DFT-HSE06 gives B on Ga's site next to Li on Ga's site in wurtzite GaN in P63mc (net spin 1 μB at charge +1 and 0 μB at charge 0, in a metastable form at charge 0) (remark: the same atoms are lower as another defect) a (+/0) defect level above the top of the valence band of 1.52 eV and a (+/0) defect level below the bottom of the conduction band of 1.70 eV.
G0W0@r²SCAN + r²SCAN relaxation energies predicts that the Pd_i defect in zirconium silicate in I4_1/amd, No. 141 (remark: a lower state may be missing; less sure for a partly filled d or f shell; the host's gap may be too narrow; not converged with the cell's size; not checked against measurements) has a (2+/+) defect level above the top of the valence band of 2.44 eV, a (+/0) defect level above the top of the valence band of 3.77 eV and a (0/2-) defect level above the top of the valence band of 5.79 eV.
DD-r²SCAN gives Ga on Sn's site next to Ga on Sn's site in rutile SnO2 in P42/mnm (in its lowest form at each charge) (remark: the pair may not be bound; not checked against measurements) a (-/2-) defect level above the top of the valence band of 2.13 eV, a ∂(ε(-1/-2) − E_VBM)/∂P of -1 meV/GPa and a pressure coefficient of the (-1/-2) transition level relative to the conduction band, as depth below the CBM of 55 meV/GPa.
DFT-r2SCAN gives Ga_In–V_In in bixbyite indium oxide (at In sites with 6 O neighbors (average 2.19 Å) and 6 O neighbors (average 2.19 Å), spin moment 2 μB in the +1 charge state and 1 μB in the 0 charge state) (remark: the same atoms are lower as another defect; this method missed its lab check) a (+/0) defect level above the top of the valence band of 0.28 eV and a (+/0) defect level below the bottom of the conduction band of 1.39 eV.
DD-r²SCAN gives Pd on In's site in zinc-blende InP in F-43m (in its lowest form at each charge) (remark: the spin is unsure) a (0/-) defect level above the top of the valence band of 0.78 eV, a ∂(ε(0/-1) − E_VBM)/∂P of -4 meV/GPa and a pressure coefficient of the (0/-1) transition level relative to the conduction band, as depth below the CBM of 91 meV/GPa.
DFT-HSE06 gives a vacancy of In beside an adatom of H in free-standing monolayer InSe (remark: such values missed their lab check) a (0/-) defect level above the top of the valence band of 2.31 eV, a (0/-) defect level below the bottom of the conduction band of -0.04 eV, a charge-state transition energy E(0/-1) on the absolute vacuum scale of -4.13 eV, a (-/2-) defect level above the top of the valence band of 2.47 eV, a (-/2-) defect level below the bottom of the conduction band of -0.20 eV and a charge-state transition energy E(-1/-2) on the absolute vacuum scale of -3.97 eV.
DFT-r2SCAN gives Al on Ge's site next to Y on Ge's site in alpha-quartz GeO2 in P3121 (in its lowest form at each charge) (remark: not checked against measurements) a (0/-) defect level above the top of the valence band of 1.77 eV, a ∂(ε(0/-1) − E_VBM)/∂P of 16 meV/GPa and a pressure coefficient of the (0/-1) transition level relative to the conduction band, as depth below the CBM of 25 meV/GPa.
DD-r²SCAN predicts that Sr on Hf's site next to a vacancy of O in HfZrO4 in Pc (an ordered alloy, in its lowest form at each charge) (remark: not checked against measurements) has a (-/2-) defect level above the top of the valence band of 5.26 eV, a ∂(ε(-1/-2) − E_VBM)/∂P of 10 meV/GPa and a pressure coefficient of the (-1/-2) transition level relative to the conduction band, as depth below the CBM of 4 meV/GPa.
DFT-HSE06 predicts that Al_Si–V_C in 4H-silicon carbide in P6_3mc, No. 186 (most stable geometry for each charge state) (remark: its two charges lie on unlike sites or axes; not checked against measurements) has a (+/0) defect level above the top of the valence band of 2.02 eV, a ∂(ε(+1/0) − E_VBM)/∂P of -3 meV/GPa and a pressure coefficient of the (+1/0) transition level relative to the conduction band, as depth below the CBM of 6 meV/GPa.
PBEsol on r²SCAN geometries gives an extra Sn atom in amorphous SiBCN with 8% H (mean over cells' lowest sites) (remark: not checked against measurements; the glass is a bond-switching model; the guest binds to a flaw of the glass in some cells; a charge between them is left out, as it didn't stay on the guest; inside a band) a (4+/2+) defect level above the top of the valence band of -0.39 eV.
DFT-HSE06 gives the Pt_Mg defect in ordered Mg0.5Zn0.5O in Pmc2_1, No. 26 (atomically ordered alloy) (remark: spin-orbit coupling matters here, and is left out; less sure for a partly filled d or f shell; the host's gap may be too narrow) a (2+/+) defect level above the top of the valence band of 1.31 eV, a (2+/+) defect level below the bottom of the conduction band of 2.55 eV, a (+/0) defect level above the top of the valence band of 2.13 eV, a (+/0) defect level below the bottom of the conduction band of 1.73 eV, a (0/-) defect level above the top of the valence band of 2.89 eV and a (0/-) defect level below the bottom of the conduction band of 0.98 eV.
DD-RSH-CAM gives the Ag_i defect in ordered PbZr0.5Ti0.5O3 in R3m, No. 160 (remark: a lower state may be missing; less sure for a partly filled d or f shell; this method missed its lab check) a (3+/2+) defect level above the top of the valence band of 0.87 eV, a (3+/2+) defect level below the bottom of the conduction band of 3.54 eV, a (2+/+) defect level above the top of the valence band of 1.27 eV, a (2+/+) defect level below the bottom of the conduction band of 3.15 eV, a (+/-) defect level above the top of the valence band of 3.24 eV and a (+/-) defect level below the bottom of the conduction band of 1.17 eV.